Calculations on Zr2N2Te (P63/mmc) (under 10 GPa pressure) with SevenNet-0 (machine-learned potential) (remark: without LO-TO splitting) yield a highest zone-center phonon of 502 cm⁻¹.